At the r2SCAN with spin–orbit coupling level, RhSeCl (space group P3m1) shows a valence spin splitting of 93 meV and a conduction spin splitting of 61 meV.
According to r2SCAN, Y3Ni2Si4 (space group C2/m) has a states at the Fermi level of 0.43 per eV per atom.
According to r2SCAN, GaMn$_6$ZrGe$_5$ (space group P$\bar{6}$m2) has a nearest neighbours (Mn–Ge) of 2.50 Å, a nearest neighbours (Mn–Ga) of 2.54 Å, a nearest neighbours (Ge–Ge) of 2.64 Å and a nearest neighbours (Zr–Ge) of 2.78 Å.
At the r2SCAN level, YPd6Al (space group P4/mmm) shows a nearest neighbours (Pd–Al) of 2.70 Å, a nearest neighbours (Pd–Pd) of 2.70 Å and a nearest neighbours (Y–Pd) of 2.86 Å.
According to r2SCAN+U, SrFeF5 (space group P21/c) has a bulk over shear modulus of 2.07, a longitudinal sound speed of 4.97 km/s, a transverse sound speed of 2.69 km/s, a mean sound speed of 3.01 km/s, a Debye temperature of 377 K and a minimum lattice thermal conductivity of 1.0 W/(m K).
According to r2SCAN+rVV10, AlLa$_5$S$_4$ (space group I4/m) has a quadrupole coupling size (S) of 0.861 MHz and a highest NQR line (S) of 0.481 MHz.
At the r2SCAN+rVV10 level, Sb-121 Moessbauer spectrometry of BiYb$_2$K$_2$Sb (space group P4mm) shows an isomer shift against InSb (Sb) of 1.32 mm/s, a quadrupole coupling (Sb) of -1.78 mm/s, a field gradient Vzz (Sb) of 4.07 ×10²¹ V/m² and a field gradient's asymmetry (Sb) of 0.00.
At the r2SCAN+rVV10 level, AuBa$_2$P (space group Fm$\bar{3}$m) shows an elastic constant (C11) of 87.3 GPa, an elastic constant (C12) of 22.2 GPa and an elastic constant (C44) of 21.3 GPa.
According to r2SCAN, Al$_8$Fe$_9$Y$_2$ (space group R$\bar{3}$m) has a states at the Fermi level per eV per atom of its element (Y 4d) of 0.25, a states at the Fermi level per eV per atom of its element (Fe 3d) of 0.50 and a states at the Fermi level per eV per atom of its element (Al 3p) of 0.19.
At the r2SCAN+rVV10 level, CuMgBr4 (space group C2/m) shows a net magnetic moment of 0.00 μB/atom.
According to r2SCAN, Au$_9$Hf (space group C2/m) has a shear modulus of 29.2 GPa, a Young's modulus of 82.4 GPa, a Poisson ratio of 0.41, a density of 18.3 g/cm³, a hydrostatic bulk modulus of 155 GPa and a universal anisotropy index of 0.85.
At the r2SCAN+rVV10 shifted to the HSE06 gap level, LaBaLiSe$_3$ (space group Cmcm) shows a refractive index at long wavelengths of 2.37, an electronic permittivity of 5.61, a refractive index at 589 nm of 2.53, a birefringence at long wavelengths of 0.074, a birefringence at 589 nm of 0.095 and an onset of direct absorption at 1 per μm of 2.95 eV.